crystal & system & method & remark & result \\
\hline
Al2O3 on As-terminated In0.5Ga0.5As(001) & model's 9 Al atoms bonded to three O and one As in the amorphous Al2O3 in a stack & PBEsol on HSE06 geometries & atoms' shifts narrowly missed their lab check; one small model of the interface; the alloy is an ordered stand-in; the frozen core made Al's shifts 12% off in test molecules & mean initial-state Al 2p BE shift vs. the mean line inside the a-Al₂O₃ -0.07 eV; minimum initial-state Al 2p core-level shift relative to the mean line inside the amorphous Al₂O₃ -0.85 eV; maximum initial-state Al 2p core-level shift relative to the mean line inside the amorphous Al₂O₃ 0.36 eV \\
Al₂O₃-covered Al₀.₂₅Ga₀.₇₅N(0001) & model's 22 Al atoms bonded to five O in the amorphous Al2O3 in a stack & PBEsol on HSE06 geometries & atoms' shifts narrowly missed their lab check; one small model of the interface; the glass has partly ordered; the frozen core made Al's shifts 12% off in test molecules; includes this model's interface dipole & mean initial-state Al 2p BE shift vs. the mean line inside the Al₀.₂₅Ga₀.₇₅N 0.52 eV; minimum Al 2p binding-energy shift in the initial-state approximation, referenced to the mean line inside the Al₀.₂₅Ga₀.₇₅N -0.19 eV; highest initial-state Al 2p binding-energy shift ΔE_B, measured from the mean peak position inside the Al₀.₂₅Ga₀.₇₅N 1.24 eV \\
Ti₃AlC(001)/a-HfO₂/Ti₃AlC(001) MIM structure & model's 2 Al atoms bonded to eight Ti and two Hf in the electrode in a stack & PBEsol on r²SCAN geometries & atoms' shifts narrowly missed their lab check; one small model of the interface; the stack's own moments are left out; the frozen core made Al's shifts 12% off in test molecules & average Al 2p core-level shift in the initial-state approximation, relative to the mean binding energy inside the electrode 0.00 eV; lowest initial-state Al 2p chemical shift referenced to the mean peak position inside the electrode -0.06 eV; maximum initial-state Al 2p binding energy minus the mean value inside the electrode 0.06 eV \\
W(110)/a-Al₂O₃/W(110) (+6.2 O/nm²) & model's 30 Al atoms bonded to four O in the amorphous Al2O3 in a stack & PBEsol on r²SCAN geometries & atoms' shifts narrowly missed their lab check; one small model of the interface; the stack has a lower, rebuilt form; the shift's zero is unsure by a few tenths of an eV; the frozen core made Al's shifts 12% off in test molecules & mean aluminum 2p core-level binding-energy shift (initial state) from the average over the amorphous Al₂O₃ region 3 to 5.5 Å from the metal -0.14 eV; lower end of the range of initial-state Al 2p XPS shifts relative to the mean line 3 to 5.5 Å away from the metal in amorphous Al₂O₃ -0.95 eV; highest Al 2p binding energy shift without final-state screening, with zero at the mean line in amorphous Al₂O₃ at a distance of 3 to 5.5 Å from the metal 0.55 eV \\
a-Al₂O₃/β-Ga₂O₃(2̄01) & model's 11 Al atoms bonded to five O in the amorphous Al2O3 in a stack & PBEsol on HSE06 geometries & atoms' shifts narrowly missed their lab check; one small model of the interface; the glass has partly ordered; the frozen core made Al's shifts 12% off in test molecules & mean initial-state Al 2p BE shift vs. the mean line inside the a-Al₂O₃ 0.25 eV; minimum initial-state Al 2p core-level shift relative to the mean line inside the amorphous Al₂O₃ -0.25 eV; maximum initial-state Al 2p core-level shift relative to the mean line inside the amorphous Al₂O₃ 0.61 eV \\
amorphous Al₂O₃ film on amorphous InGaZn₄O₇ & model's 25 Al atoms bonded to four O in the amorphous Al2O3 in a stack & PBEsol on HSE06 geometries & atoms' shifts narrowly missed their lab check; one small model of the interface; the frozen core made Al's shifts 12% off in test molecules & mean initial-state Al 2p BE shift vs. the mean line inside the a-Al₂O₃ 0.00 eV; minimum initial-state Al 2p core-level shift relative to the mean line inside the amorphous Al₂O₃ -0.92 eV; maximum initial-state Al 2p core-level shift relative to the mean line inside the amorphous Al₂O₃ 0.90 eV \\
Al₂O₃/Ge(001) & model's 27 Al atoms bonded to five O in the amorphous Al2O3 in a stack & PBEsol on HSE06 geometries & atoms' shifts narrowly missed their lab check; one small model of the interface; the frozen core made Al's shifts 12% off in test molecules & mean initial-state Al 2p BE shift vs. the mean line inside the a-Al₂O₃ 0.06 eV; minimum initial-state Al 2p core-level shift relative to the mean line inside the amorphous Al₂O₃ -1.05 eV; maximum initial-state Al 2p core-level shift relative to the mean line inside the amorphous Al₂O₃ 1.04 eV \\
Al₂O₃ on InAs(001) with In termination & model's 40 Al atoms bonded to four O in the amorphous Al2O3 in a stack & PBEsol on HSE06 geometries & atoms' shifts narrowly missed their lab check; one small model of the interface; the frozen core made Al's shifts 12% off in test molecules & mean initial-state Al 2p BE shift vs. the mean line inside the a-Al₂O₃ -0.17 eV; minimum initial-state Al 2p core-level shift relative to the mean line inside the amorphous Al₂O₃ -0.97 eV; maximum initial-state Al 2p core-level shift relative to the mean line inside the amorphous Al₂O₃ 0.63 eV \\
Al₂O₃ on GaAs(001) with As termination & model's 8 Al atoms bonded to three O and one As in the amorphous Al2O3 in a stack & PBEsol on HSE06 geometries & atoms' shifts narrowly missed their lab check; one small model of the interface; the frozen core made Al's shifts 12% off in test molecules & mean initial-state Al 2p BE shift vs. the mean line inside the a-Al₂O₃ 0.12 eV; minimum initial-state Al 2p core-level shift relative to the mean line inside the amorphous Al₂O₃ -0.37 eV; maximum initial-state Al 2p core-level shift relative to the mean line inside the amorphous Al₂O₃ 0.53 eV \\
Al2O3 on In-terminated InP(001) & model's 30 Al atoms bonded to four O in the amorphous Al2O3 in a stack & PBEsol on HSE06 geometries & atoms' shifts narrowly missed their lab check; one small model of the interface; the frozen core made Al's shifts 12% off in test molecules & mean initial-state Al 2p BE shift vs. the mean line inside the a-Al₂O₃ -0.12 eV; minimum initial-state Al 2p core-level shift relative to the mean line inside the amorphous Al₂O₃ -0.73 eV; maximum initial-state Al 2p core-level shift relative to the mean line inside the amorphous Al₂O₃ 0.49 eV \\